Calculated properties

TiWN (P3m1) by PET-MAD-S 1.6 (machine-learned potential) → bulk modulus 271 GPa
SrMgO2 (P4/mmm) by PBEsol+D3(BJ) → bulk modulus 118 GPa
Al2PAs (P-4m2) by PBEsol → bulk modulus 79 GPa
TaTiMo2 (P2/m) by PBEsol → bulk modulus 214 GPa
TaNbMo (P3m1) by r²SCAN → bulk modulus 209 GPa; vs observed: TaNbMo (bcc, Im-3m): bulk modulus = 174 GPa (polycrystal, as laser-clad deposit, some gas porosity)
rhombohedral Al4C3, at 4 GPa by PBEsol → bulk modulus 181 GPa; vs observed: Al4C3 (R-3m) at ambient pressure: bulk modulus = 233 GPa
TaNbC2 (P4/mmm) by PBEsol → bulk modulus 333 GPa
T2-Al2MgC2, under biaxial strain of +0.8% in the (11-20) plane by PBEsol → bulk modulus 132 GPa
tetragonal Al2RhIr (#123) by MACE-MPA-0 (machine-learned potential) → bulk modulus 230 GPa